MnFeCo2 in P4/mmm
functional: r²SCAN
ΔE for the lowest-energy site swap of two unlike atoms: 0.05 eV

kesterite Ag2ZnSiSe4
functional: r2SCAN+rVV10
computed bandgap: 1.40 eV

ZrZn8Ge3Si4P16 in I-4, (110) face
functional: r²SCAN
surface formation energy: 1.22 J m⁻²

HfTi2C2 in R-3m, Cu at an interstitial site (Cu_i)
functional: r²SCAN
binding energy of an extra copper atom to the host lattice: -1.08 eV
lattice volume expansion due to a single copper interstitial: 14.3 Å^3
Cu-induced change in net cell magnetic moment (one atom added): 3.45 μ_B